DFT (r2SCAN) run on gallium phosphide, substitutional Ru impurity at the Ga site, charge +1 (remark: such values missed their lab check, which had only other elements; one k-point can split like atoms by about 0.3 eV) finished: initial-state chemical shift of the P 2p binding energy with respect to the defect-free host, averaged over 4 atoms located 2.3 Å from the center of the defect = 0.68 eV, initial-state chemical shift of the Ga 2p binding energy with respect to the defect-free host, averaged over 3 atoms located 3.8 Å from the center of the defect = 0.29 eV, initial-state chemical shift of the Ga 2p binding energy with respect to the defect-free host, averaged over 8 atoms located 3.9 Å from the center of the defect = 0.28 eV
DFT (r2SCAN) run on indium phosphide, P-Mg pair (P_In–Mg_In), charge -1 (remark: such values missed their lab check, which had only other elements; one k-point can split like atoms by about 0.3 eV) finished: P 2p XPS binding energy shift from the pristine host (initial-state approximation, one atom 1.2 Å away from the defect center) = 0.04 eV, P 2p XPS binding energy shift from the pristine host (initial-state approximation, one atom 1.6 Å away from the defect center) = 1.23 eV, P 2p XPS binding energy shift from the pristine host (initial-state approximation, one atom 2.6 Å away from the defect center) = 0.36 eV, P 2p XPS binding energy shift from the pristine host (initial-state approximation, one atom 3.0 Å away from the defect center) = -0.83 eV, In 3d XPS binding energy shift from the pristine host (initial-state approximation, one atom 3.3 Å away from the defect center) = -0.22 eV, P 2p XPS binding energy shift from the pristine host (initial-state approximation, one atom 3.5 Å away from the defect center) = 0.42 eV